| Formula | Symmetry | Theory | DOS within ~0.4 eV of E_F [states/eV per atom] |
|---|---|---|---|
| Ti3B2 | P4/mbm | r²SCAN+rVV10 | 0.924 |